First-principles data

r²SCAN run on Hf4N3 [C2/m, #12], ε_biax = -1% in the (001) plane finished: density of electronic states g(E) within roughly 0.2 eV on either side of the Fermi level = 0.341 states/eV per atom, ΔE vs. the undeformed cell = 3.581 meV atom⁻¹, mean in-plane stress σ∥ (positive = tensile) = -4.324 GPa
HSE run on LaCoSiP [P4/nmm, #129], in the LaIrSiP lattice finished: density of electronic states g(E) within roughly 0.2 eV on either side of the Fermi level = 0.295 states/eV per atom, spin polarisation near the Fermi level = 24.17 %, Hill shear modulus = 35.93 GPa, isotropic Young's modulus in the Voigt–Reuss–Hill (VRH) scheme = 84.00 GPa, elastic stiffness coefficient c11 = 182.5 GPa, elastic stiffness coefficient c12 = 35.15 GPa